Calculated properties

Calculations on Cu substituting for Zn (site 4 of 4) in Hg2Zn4STe5 [P1] (1 in 12) with DFT-r2SCAN yield a substitutional energy of 1.34 eV.
With DFT-HSE06, we obtain for Au substituting for Pt in PtPd3 [P-6m2] (25% Au) an electronic density of states near the Fermi level (within about 0.4 eV) of 1.237 states/eV per atom.
Calculations on a carbon substitutional on nitrogen (next to 1 In, 3 Sc and 2 Y) in Y2Sc3In3N8 [#35] (on 1 of 16 sublattice sites) with DFT-HSE06 yield a theoretical gap between the highest occupied and lowest unoccupied levels of 1.155 eV, a net spin magnetic moment per cell of 1 μ_B and a largest on-site spin moment of 0.582 μ_B.
Calculations on the (101) surface of tetragonal YNbO4 [#88] (4.7 Å slab) with DFT-r2SCAN yield a surface energy per unit area of 1.19 J m⁻².
With DFT-HSE06, we obtain for a neutral iridium antisite on the copper site in IrNiCu2Al4 [#35] (32-atom simulation cell, with respect to the elemental phases) (remark: doubtful: it includes the strain energy of another functional's geometry) a ΔE_f of -1.88 eV.
Calculations on a neutral Ga-on-Al antisite (4-fold site) in Y2Zn4GaAl3 [P-4m2] (30-atom cell, from the pure elements) with r²SCAN+SOC (remark: doubtful: it includes the strain energy of another functional's geometry) yield a ΔE_f of 0.00 eV.
With DFT-PBEsol, we obtain for a neutral Ni vacancy in Ba2NiGe [R3m] (28-atom cell) an electronic density of states near the Fermi level (within about 0.4 eV) of 0.860 states/eV per atom.
Calculations on AuZn5 [#11] with DFT-HSE06 yield a theoretical bandgap of 0.00 eV.
With N12, we obtain for the (100) surface of Rh3NiB2 [C2/m] (16.4 Å film) a theoretical bandgap of 0.00 eV.
With r²SCAN+SOC, we obtain for the (10-10) surface of YHg3 [#194] (11.3 Å slab) a work function of 3.59 eV.
With optB86b-vdW, we obtain for the (100) surface of CaPt2AlSi [P4/nmm] (16.5 Å film) a theoretical bandgap of 0.00 eV.
Calculations on a neutral magnesium antisite on the niobium site (site 2 of 2) in MgZrNb2O8 [#5] (24-atom simulation cell) with DD-r²SCANH yield a theoretical maximum gap around the Fermi energy of 2.305 eV, a theoretical gap between the highest occupied and lowest unoccupied levels of 0.100 eV, a net spin magnetic moment per cell of 3 μ_B and a largest on-site spin moment of 0.823 μ_B.
With DFT-r2SCAN, we obtain for CoNi4 [#12] a net spin moment of 0.93 Bohr magnetons per atom.
With r²SCAN+rVV10, we obtain for a lead substitutional on indium (site 2 of 7) in In7GaSe6S2 [#156] (on 1 of 21 sublattice sites) a substitutional energy of 1.47 eV.
With DFT-r2SCAN, we obtain for the (100) surface of TaNb6Mo2 [#12] (14.6 Å slab) a surface energy per unit area of 2.94 J m⁻².
Calculations on a carbon substitutional on nitrogen in Ba4N2F [#166] (on 1 of 8 sublattice sites) with DFT-r2SCAN yield a substitutional energy of 3.01 eV.
Calculations on the (001) surface of MnCo4Ge6 [#121] (4.3 Å slab) with DFT-HSE06 yield a net spin moment of 0.76 Bohr magnetons per atom.
Calculations on Br substituting for Te (site 1 of 2) in Zn4S2SeTe [P3m1] (1 in 8) with DFT-r2SCAN yield a substitutional energy of 0.60 eV.
Calculations on a (110) film of ScAuZnAl (about 9 Å thick, with Li for the outermost Zn) with HISS+SOC yield a work function of 3.29 eV.
Calculations on Ga3InSe2S2 [Cm] with PET-MAD-S 1.6+D3(BJ) (machine-learned potential) yield an atomic volume of 24.1 Å^3/atom.
With r²SCAN+rVV10, we obtain for the (110) surface of SrYAgSSe2 [#63] (7.8 Å slab) a theoretical direct gap E_g,dir of 2.242 eV.
Calculations on a (11-20) film of La2Rh (about 8 Å thick, with Y for the outermost La) with optB88-vdW yield a work function of 2.83 eV.
Calculations on the (100) surface of Ir2Pt [I4/mmm] (6.8 Å film) with DFT-HSE06 yield a theoretical bandgap of 0.00 eV.
Calculations on Pt16Au2Ag9 [#12] (widely separated impurity pair) with HISS yield an electronic density of states near the Fermi level (within about 0.4 eV) of 0.479 states/eV per atom.